DFT results

## orthorhombic AlGa5Mg6 [Immm], neutral gallium vacancy defect (site 3 of 3), calculated in a cell of 36 atoms
r2SCAN results
density of states within about 0.4 eV of the Fermi level: 0.339 states/eV per atom

## tetragonal AgAuIn4 [P4/mmm], (101)-oriented surface, 3.8 Å thin film
PET-MAD-S 1.6 (machine-learned potential) results
surface energy: 0.56 J/m²

## orthorhombic FeO4SnZn [Imma], neutral argon interstitial, calculated in a cell of 28 atoms
r2SCAN+rVV10 results
density of states within about 0.4 eV of the Fermi level: 0.129 states/eV per atom
spin polarisation near the Fermi level: -89.83 %
net spin moment of the cell: 16.16 μB
largest spin moment on one atom: 3.563 μB

## hexagonal AgCuSr [P-6m2], (11-20)-oriented surface, 13.4 Å thin film
PET-OMAD-S (machine-learned potential) results
surface energy: 0.79 J/m²